When La4B6O15 (C2/c) is calculated with r2SCAN meta-GGA, the shear modulus G is 74 GPa and the Young's modulus is 193 GPa.
We ran the study of doping limits (r2SCAN, against HSE06's band edges) on yttrium indate (YInO3) (R-3) and found that its CBM energy minus n-type Fermi-level pinning energy is 0.21 eV and its p-type dopability limit above the valence band edge is 0.93 eV.